r2SCAN+rVV10 run on bare MgO(100), surface Mg atom (bonded to 5 O; 2.2 Å below the adsorbate-free surface's top heavy atom) beside intact adsorbed TaCl5, coverage 0.71 per nm² (remark: a bond of the surface opens) finished: length of the shortest magnesium–oxygen bond = 2.02 angstrom, max. Mg-O bond distance = 2.06 angstrom